Q: What does rev-vdW-DF2 give for an ordered monolayer of the thiol C12H23F3S (R-SH → RS* + H*, R = 12,12,12-trifluorododecyl, H* on a surface anion) on pristine m-HfO2(-111) (remark: not checked against measurements; a small difference, which magnifies errors; at one density or more, protons moved, so the layer isn't quite the equation's product)?
A: The energy change per molecule added on taking the packing density from 2.29 to 4.58 per nm² (negative if energy is released) is -1.2 eV.